Calculated properties

DFT-PBEsol run on Pd6CoAl2 intermetallic (space group Fmmm, No. 69), -1% biaxial strain parallel to (001) finished: longest distance from Al to its first shell of neighbours = 2.984 Å, strain normal to the (001) plane = 1.282 %
DFT-PBEsol run on zirconium cobalt nickel silicide Zr2CoNiSi2 (space group R-3m, No. 166) finished: lowest optical phonon at the zone centre (negative if imaginary) = 110.1 cm⁻¹
DD-RSH-CAM run on Ga2Al4P5As (space group P3m1) finished: calculated band gap = 2.08 eV
DFT-PBEsol run on thallium lithium mercury telluride TlLiHgTe2 (space group I-4m2, No. 119) finished: lowest optical phonon at the zone centre (negative if imaginary) = 18.53 cm⁻¹
hybrid DFT (HSE06) run on HfTiNi2Si2 (space group R3m), -1.5% biaxial strain in the (0001) plane finished: lattice constant a = 3.916 Å, lattice constant c = 19.73 Å, density = 7.600 g/cm³, mean distance to the nearest neighbour = 2.383 Å, shortest distance from Ti to its first shell of neighbours = 2.369 Å, longest distance from Ti to its first shell of neighbours = 2.398 Å
DFT-PBEsol run on lanthanum aluminum sulfide LaAlS3 (space group R-3c, No. 167) finished: energy of formation = -1.62 eV per atom
hybrid DFT (HSE06) run on Pb4GeSe2Te3 (space group I4mm), on the lattice of Pb4SnSe2Te3 finished: calculated band gap = 1.13 eV
HSE12 run on strontium cadmium oxide Sr2CdO3 (space group I4/mmm, No. 139) finished: calculated band gap = 3.16 eV
HSE12 run on WFe2Zn intermetallic (space group P4/mmm, No. 123) finished: density of states within about 0.2 eV of the Fermi level = 0.449 states/eV per atom, spin polarisation near the Fermi level = -34.37 %, largest spin moment on one atom = 3.272 μB
GW (G₀W₀@PBE) run on NbRuCoAl intermetallic (space group F-43m, No. 216) finished: density of states within about 0.2 eV of the Fermi level = 0.521 states/eV per atom, spin polarisation near the Fermi level = 94.14 %
evGW0@r²SCAN run on barium calcium silver arsenide BaCaAg2As2 (space group P-3m1, No. 164), under uniaxial strain of +1.5% in the [11-20] direction finished: calculated smallest direct gap = 0.257 eV
SCAN run on magnesium zirconium sulfide MgZrS2 (space group P63/mmc, No. 194) finished: volume = 17.6 Å³ per atom